* MgRh$_{2}$Ni intermetallic in I$\bar{4}$m2: DFT (LDA) N(E) within ~0.2 eV of E$_{F}$ 1.155 states/eV per atom, Fermi velocity averaged over the Fermi surface 1.982 10⁵ m/s